Computed values

alpha-Sr2VO4 (I4/mmm), (001) surface, 12.8 Å film by PBE -> mean NN distance 2.125 Å, slab thickness d between the centres of the outermost atoms 10.36 Å, smallest interatomic separation 1.913 Å
orthorhombic MnP (Pnma), (001)-oriented surface, film 5.9 angstroms in thickness by PBE -> mean NN distance 2.278 Å, slab thickness d between the centres of the outermost atoms 5.176 Å, smallest interatomic separation 2.243 Å
MoSSe (Cm), sheet, 5 layers by PBE+D3(BJ) -> mean NN distance 2.440 Å, height difference Δz between the highest and lowest atoms 28.39 Å, mean interlayer spacing ⟨d⟩ 6.250 Å
4H-GaSe, 2D sheet, 4-layer stack by PBE+D3(BJ) -> mean NN distance 2.467 Å, height difference Δz between the highest and lowest atoms 28.70 Å, mean interlayer spacing ⟨d⟩ 7.955 Å
CoAl6 (C2/m), (001) surface, 12.7 Å film by PBE -> mean NN distance 2.596 Å, slab thickness d between the centres of the outermost atoms 11.83 Å, smallest interatomic separation 2.506 Å
ordered Ga0.5Al0.5P (Pmc21), (010)-oriented surface, film 13.4 angstroms in thickness by PBE -> mean NN distance 2.346 Å, slab thickness d between the centres of the outermost atoms 11.60 Å, smallest interatomic separation 2.261 Å
Ga3N2As (I-4m2), (100)-oriented surface, film 7.0 angstroms in thickness by PBE -> mean NN distance 2.022 Å, slab thickness d between the centres of the outermost atoms 5.875 Å, smallest interatomic separation 1.924 Å
NaBiS2 (Fdd2), (010)-oriented surface, film 8.7 angstroms in thickness by PBEsol -> mean NN distance 2.671 Å, slab thickness d between the centres of the outermost atoms 5.958 Å, smallest interatomic separation 2.524 Å